First-principles data

Nb5Mo4Pd [P4/mmm] / r²SCAN / colour CIELAB (L*) 82 / colour CIELAB (a*) 3 / colour CIELAB (b*) 4 / colour CIELAB (C*) 5
Na4O8ScY3 [R-3m] / HSE / calculated band gap with spin-orbit coupling 5.85 eV
Al2Ir2Sr [I4/mmm] / r²SCAN / interband ε2 (0.5 eV) 76 / interband ε2 (0.75 eV) 33 / interband ε2 (1 eV) 19 / interband ε2 (1.25 eV) 12 / interband ε2 (1.5 eV) 14 / interband ε2 (2 eV) 27
In3Se8UY3 [R-3m] / r2SCAN+rVV10 / electrons per atom (filled shells, Y 4d) 1.8 / electrons per atom (filled shells, In 5s) 1.9 / band centre from the valence band top (filled shells, In 5s) -3.43 eV / electrons per atom (filled shells, In 5p) 0.9 / electrons per atom (filled shells, U 6d) 2.4 / electrons per atom (filled shells, U 5f) 2.9
AgBiP2S6 [P-1] / r2SCAN+rVV10 shifted to the HSE06 gap / refractive index at 589 nm (at 43° from b) 2.91 / refractive index at 589 nm (at 20° from a) 3.09 / refractive index at 589 nm (at 49° from c) 3.11
FeMoV2 [P4/mmm] / r²SCAN / absorption of a small sphere in water (400 to 700 nm) 9.2 μm²/μm³ / absorption of a small sphere in water (700 to 1350 nm) 4.1 μm²/μm³
cubic perovskite RbPbCl3 [Pm-3m] / r2SCAN+rVV10 / electrons per atom (filled shells, Rb 4p) 6.0 / band centre from the valence band top (filled shells, Rb 4p) -11.40 eV / electrons per atom (filled shells, Pb 6s) 1.9 / band centre from the valence band top (filled shells, Pb 6s) -6.95 eV / electrons per atom (filled shells, Pb 6p) 1.3 / electrons per atom (filled shells, Cl 3p) 5.6
CuAl2-type NiZr2 / r²SCAN / resistivity times mean free path along worst axis 17.5 ×10⁻¹⁶ Ω m²
B2NiPt3 [Pm] / r²SCAN / electrons per atom (filled shells, Ni 3d) 8.8 / band centre from the Fermi level (filled shells, Ni 3d) -1.62 eV / electrons per atom (filled shells, Pt 5d) 8.9 / band centre from the Fermi level (filled shells, Pt 5d) -3.72 eV / electrons per atom (filled shells, B 2p) 2.6 / band centre from the Fermi level (filled shells, B 2p) -4.98 eV
Fe3MnNb2 [R-3m] / r²SCAN / mean Bader basin volume (Nb) 15.2 Å³ / mean Bader basin volume (Mn) 12.6 Å³ / mean Bader basin volume (Fe) 13.1 Å³
LiNb3O8 [P2_1/c] / r²SCAN / mean Bader basin volume (Li) 3.3 Å³ / mean Bader basin volume (Nb) 9.2 Å³ / mean Bader basin volume (O) 13.4 Å³
In4Mg4Zn [I4/mmm] / r²SCAN (remark: metallic, and in good metals electrons carry most of the heat) / bulk over shear modulus 6.05 / longitudinal sound speed 3.35 km/s / transverse sound speed 1.23 km/s / mean sound speed 1.40 km/s / Debye temperature 148 K / minimum lattice thermal conductivity 0.41 W/(m K)